bare monoclinic HfO2(-111), surface Hf atom (bonded to 6 O, and to O of the adsorbate; 1.3 Å below the adsorbate-free surface's top heavy atom; one of 2 alike) beside intact adsorbed Si(OEt)4, coverage 0.76 per nm²; HSE06 ΔSCF on r2SCAN+rVV10 geometries (remark: its lab check passed, but had no case like this; less sure for a transition metal in a compound); hafnium 4f7/2 core-electron binding energy shift (ΔCEBE) from the same level in the substrate: 0.24 eV